Task: estimate the HSE06 result for trigonal Ta₄Hf₅ in P-3m1, #164.
Answer: lowest q = 0 optical phonon frequency ν_opt (minus sign if imaginary) -40.65 cm-1

Task: estimate the PET-OMat-S (machine-learned potential) result for In3GaP4 in Amm2 (+0.75% biaxial strain in the (001) plane).
Answer: lowest q = 0 optical phonon frequency ν_opt (minus sign if imaginary) 51.62 cm-1

Q: What does PBEsol give for trigonal SrRu₂S₆ in P-31m, #162?
A: The lowest q = 0 optical phonon frequency ν_opt (minus sign if imaginary) is -97.34 cm-1, the 589 nm reflectivity is 42.20 %, the n at 589 nm is 3.448, the k (589 nm) is 2.020, the n at 193 nm is 1.962 and the k (193 nm) is 1.514.

Q: What does PET-OMat-S (machine-learned potential) give for MoPtPdCu in F-43m?
A: The lowest q = 0 optical phonon frequency ν_opt (minus sign if imaginary) is 104.3 cm-1.

Task: estimate the PBEsol result for tetragonal Al₄BP₅ in I-4m2, #119.
Answer: lowest q = 0 optical phonon frequency ν_opt (minus sign if imaginary) 95.77 cm-1

Q: What does MACE-MPA-0 (machine-learned potential) give for monoclinic IrRuNiSi₃ in Pm, #6?
A: The lowest q = 0 optical phonon frequency ν_opt (minus sign if imaginary) is 66.15 cm-1.

Task: estimate the HSE06 result for BaAuZn2Ga in I4mm.
Answer: lowest q = 0 optical phonon frequency ν_opt (minus sign if imaginary) 54.71 cm-1

Task: estimate the MACE-MPA-0 (machine-learned potential) result for hexagonal Zr₄AuAsO₂ in P-6m2, #187.
Answer: lowest q = 0 optical phonon frequency ν_opt (minus sign if imaginary) 65.53 cm-1

Q: What does SevenNet-l3i5 (machine-learned potential) give for orthorhombic BaAsF in Cmcm, #63 (remark: doubtful: it relaxed to a cell whose proportions differ from the given one's by over 8%)?
A: The lowest q = 0 optical phonon frequency ν_opt (minus sign if imaginary) is 27.30 cm-1.

Q: What does PBEsol give for monoclinic Mg₂TaN₃ in C2/c, #15?
A: The lowest q = 0 optical phonon frequency ν_opt (minus sign if imaginary) is 119.7 cm-1, the ε∞ (isotropic average) is 6.202 and the orientationally averaged refractive index in the long-wavelength limit is 2.490.

Task: estimate the PET-OMat-S (machine-learned potential) result for Pd6CoIn2 in C2/m.
Answer: lowest q = 0 optical phonon frequency ν_opt (minus sign if imaginary) 50.59 cm-1

Task: estimate the HSE12s result for tetragonal Mg₅RhAg in P4/mmm, #123.
Answer: lowest q = 0 optical phonon frequency ν_opt (minus sign if imaginary) 74.72 cm-1

Task: estimate the PET-OMat-S (machine-learned potential) result for Ti5Co4Al in P4/mmm.
Answer: lowest q = 0 optical phonon frequency ν_opt (minus sign if imaginary) 64.53 cm-1

Q: What does PBEsol give for AgCuSe in P63/mmc?
A: The lowest q = 0 optical phonon frequency ν_opt (minus sign if imaginary) is -62.91 cm-1, the 589 nm reflectivity is 48.74 %, the n at 589 nm is 4.215, the k (589 nm) is 2.386, the n at 193 nm is 1.685 and the k (193 nm) is 2.264.

Q: What does PBEsol give for tetragonal LiAg₂PS₄ in I-42m, #121?
A: The lowest q = 0 optical phonon frequency ν_opt (minus sign if imaginary) is 38.00 cm-1, the ε∞ (isotropic average) is 6.420 and the orientationally averaged refractive index in the long-wavelength limit is 2.534.

Q: What does r2SCAN give for orthorhombic LuGeSi in Cmcm, #63?
A: The lowest q = 0 optical phonon frequency ν_opt (minus sign if imaginary) is 84.62 cm-1.

Q: What does MACE-MPA-0+D3(BJ) (machine-learned potential) give for triclinic C₂H₇ClN₄O₄Te in P-1, #2?
A: The lowest q = 0 optical phonon frequency ν_opt (minus sign if imaginary) is 37.80 cm-1.

Task: estimate the SevenNet-l3i5 (machine-learned potential) result for orthorhombic Fe₅NiPt₆ in Immm, #71 (remark: not the ground state).
Answer: lowest q = 0 optical phonon frequency ν_opt (minus sign if imaginary) 28.25 cm-1

Task: estimate the PET-OMat-S+D3(BJ) (machine-learned potential) result for triclinic C₁₀H₆N₂O₄ in P-1, #2 (at 3 gigapascals).
Answer: lowest q = 0 optical phonon frequency ν_opt (minus sign if imaginary) 86.02 cm-1

Task: estimate the BEEF-vdW result for trigonal ZnIn₂GeO₆ in P-3m1, #164.
Answer: lowest q = 0 optical phonon frequency ν_opt (minus sign if imaginary) -47.73 cm-1

Q: What does PBEsol give for TiFe2Al in P4/mmm (-0.75% biaxial strain in the (100) plane)?
A: The lowest q = 0 optical phonon frequency ν_opt (minus sign if imaginary) is 202.0 cm-1.

Q: What does r²SCAN+D3(BJ) give for phenanthrene (C₁₄H₁₀) (at 6 gigapascals)?
A: The lowest q = 0 optical phonon frequency ν_opt (minus sign if imaginary) is 44.11 cm-1.

Task: estimate the MACE-MPA-0 (machine-learned potential) result for orthorhombic Au₄CoGa in Cmmm, #65.
Answer: lowest q = 0 optical phonon frequency ν_opt (minus sign if imaginary) 52.02 cm-1

Q: What does SevenNet-l3i5 (machine-learned potential) give for orthorhombic EuPd₆Bi in Cmmm, #65?
A: The lowest q = 0 optical phonon frequency ν_opt (minus sign if imaginary) is 42.39 cm-1.